## wurtzite GaN, Fe_Ga–S_N center, charge state 0, S = 2, approximately Cs symmetry
PBEsol on HSE06 geometries results
total spin population on the Fe atoms: 3.32 electrons
total spin population on the Ga atoms: 0.12 electrons
total spin population on the N atoms: 0.47 electrons
total spin population on the S atoms: 0.08 electrons

## C-type Y2O3, Fe_Y center, q = 0, S = 5/2, 6-fold coordinated Y site with a mean O–Y distance of 2.28 Å, approximate S6 symmetry
PBEsol on HSE06 geometries results
total spin population on the Fe atoms: 4.08 electrons
total spin population on the O atoms: 0.86 electrons
total spin population on the Y atoms: 0.06 electrons

## β-Ga2O3, Fe_Ga–Zn_Ga center, charge 0, spin 2, on the Ga site with 4 O at a mean 1.84 Å and the Ga site with 6 O at a mean 2.00 Å, about C1 symmetry
HSE06 hybrid DFT results
total spin population on the Fe atoms: 3.60 electrons
total spin population on the Ga atoms: 0.03 electrons
total spin population on the O atoms: 0.36 electrons
total spin population on the Zn atoms: 0.00 electrons